- ZrNiGe (space group Pnma): r²SCAN+rVV10 formation energy -0.8 eV/atom
- PtPd$_{4}$Se$_{8}$ (space group R$\bar{3}$m), neutral point defect v$_{\mathrm{Pd}}$ (site 2 of 2), relative to the pure elements, supercell of 52 atoms: hybrid DFT (HSE06) (remark: doubtful: it includes the strain energy of another functional's geometry) formation energy 3.5 eV
- YSc$_{2}$InC (space group P4/mmm): optB88-vdW density of states within about 0.4 eV of the Fermi level 0.367 states/eV per atom
- Ti$_{3}$MoN$_{2}$ (space group C2/m): DFT (r2SCAN) volume 12 Å³/atom
- Hf2CSe (space group P63/mmc): HSEsol theoretical band gap 0.0 eV
- SnGe$_{6}$Se$_{3}$Te$_{4}$ (space group Cm): r²SCANh theoretical widest gap near the Fermi level 0.514 eV, theoretical gap between filled and empty levels 0.514 eV
- Be$_{3}$ZnCd$_{2}$Se$_{3}$Te$_{3}$ (space group P31m): DFT-PBEsol longitudinal speed of sound in a polycrystal 4.147 km/s, transverse speed of sound in a polycrystal 2.220 km/s, elastic Debye temperature 255.8 K
- Ta2CoAl3 (space group P63/mmc): PET-OMat-S (machine-learned potential) formation energy -0.4 eV/atom
- zinc telluride (space group R$\bar{3}$m), ultrathin sheet, 3-layer: rSCAN electron affinity 4.1 eV [measured: ZnTe (F-43m): electron affinity 3.5 eV (approximate value)]
- GaAlAs2 (space group P3m1), neutral As vacancy (site 2 of 6), 36-atom cell, from the pure elements: SevenNet-0 (machine-learned potential) formation energy 2.6 eV
- MgMoF$_{6}$ (space group C2/m), ultrathin sheet, thickness 1 layer: r²SCAN+D3(BJ) cleavage energy 0.3 J/m2
- Co$_{2}$RhNiAgAl$_{5}$ (space group Amm2): vdW-DF3-opt1 (remark: doubtful: it includes the strain energy of another functional's geometry) energy of mixing from Co2RhNi2Al5 and Co2RhAg2Al5 in the Amm2 structure 14.56 meV/atom
- RbCrSe$_{2}$ (space group P$\bar{3}$m1), point defect Cl$_{\mathrm{Se}}$, substitution level 1/18: PBEsol+DMFT largest lasting moment of a d shell in the paramagnet 3.627 μB, largest instantaneous moment of a d shell 3.781 μB
- RhSn$_{4}$ (001) surface (space group I4$_{1}$/acd), film thickness 11.6 Å: hybrid DFT (HSE06) work function 4.4 eV
- W$_{2}$SnS$_{4}$Se$_{2}$ (space group Cm): r²SCAN+D3(BJ) lattice constant a 17.88 Å, lattice constant b 3.330 Å, lattice constant c 6.539 Å, density 6.928 g/cm³, mean distance to the nearest neighbour 2.461 Å, β of the conventional cell 108.0 °
- beta-cristobalite silicon dioxide (space group I$\bar{4}$2d), point defect Ir$_{\mathrm{Si}}$, Ir doping level: 25%: DFT (r2SCAN) (remark: doubtful) theoretical widest gap near the Fermi level 1.815 eV [measured: undoped SiO2 (phase not stated): band gap 9.0 eV (indirect)]
- Mg$_{2}$NiAg (space group Fm$\bar{3}$m), neutral point defect v$_{\mathrm{Ni}}$, supercell size: 32 atoms: hybrid DFT (HSE06) density of states within about 0.4 eV of the Fermi level 0.317 states/eV per atom
- TiAu$_{2}$Zn$_{2}$ (001) surface (space group Cmcm), film thickness 8.6 Å: hybrid DFT (HSE06) work function 4.4 eV
- TaIrAl (space group P-62m), (10-10) surface, 12.8 Å film: DFT (r2SCAN) density of states within about 0.2 eV of the Fermi level 0.601 states/eV per atom
- nickel (space group Fm$\bar{3}$m), point defect W$_{\mathrm{Ni}}$, W doping level: 12.5%: DFT-PBEsol density of states within about 0.4 eV of the Fermi level 1.267 states/eV per atom, spin polarisation near the Fermi level -11.42 %
- TeSO$_{4}$ (space group Ima2): DD-r²SCANH theoretical band gap 5.3 eV
- Ba2AuN (space group R3m): DFT-PBEsol hole mass (harmonic mean over directions) 0.864 m_e, shear modulus (Hill average) 16.22 GPa, Young's modulus (Hill average) 43.06 GPa, elastic constant C11 54.15 GPa, elastic constant C12 34.08 GPa
- MgLa$_{2}$Ni$_{4}$Sb$_{3}$ (space group P$\bar{4}$m2), neutral point defect v$_{\mathrm{La}}$, supercell size: 30 atoms: TM density of states within about 0.4 eV of the Fermi level 0.618 states/eV per atom
- Ti$_{3}$CAsN (space group P$\bar{3}$m1): TASK density of states within about 0.4 eV of the Fermi level 0.330 states/eV per atom
- Ba$_{3}$Pt$_{7}$Ga$_{2}$ (100) surface (space group C2/m), film thickness 9.2 Å: DFT (r2SCAN) density of states within about 0.2 eV of the Fermi level 0.423 states/eV per atom
- dimolybdenum carbide (space group P$\bar{3}$1m), point defect O$_{\mathrm{C}}$ (site 2 of 2), substitution level 1/9: r²SCAN+SOC density of states within about 0.4 eV of the Fermi level 0.624 states/eV per atom
- IrNi$_{2}$CuAl$_{4}$ (space group Pmm2): DFT (LDA) density of states within about 0.4 eV of the Fermi level 0.332 states/eV per atom
- CaYAu$_{2}$Ga$_{4}$ (space group Amm2), neutral point defect v$_{\mathrm{Ga}}$ (site 1 of 2), supercell size: 32 atoms: BEEF-vdW density of states within about 0.4 eV of the Fermi level 0.357 states/eV per atom
- MgCd2Zn2Se5 (space group R3m), neutral Se vacancy (next to 1 Cd and 3 Mg), 40-atom cell: r²SCAN+D3(BJ) theoretical widest gap near the Fermi level 1.492 eV, theoretical gap between filled and empty levels 1.492 eV
- Sn$_{2}$Ge$_{5}$ (space group Cm), point defect As$_{\mathrm{Ge}}$ (site 3 of 10), substitution level 1/30: DFT-PBEsol (remark: doubtful) substitution energy 0.1 eV
- Hg$_{2}$OCl (space group P$\bar{1}$): r²SCAN+rVV10 theoretical widest gap near the Fermi level 2.115 eV, theoretical gap between filled and empty levels 2.115 eV
- Mg$_{3}$Y$_{3}$PdGa$_{2}$ (space group P31m): DFT (r2SCAN) lattice constant a 7.324 Å, lattice constant c 4.312 Å